Compound  Symmetry  System  Method  Energy of formation [eV]
BaPtAs  P213  neutral Pt vacancy, 24-atom cell, from the pure elements  PET-MAD-S 1.6 (machine-learned potential)  1.5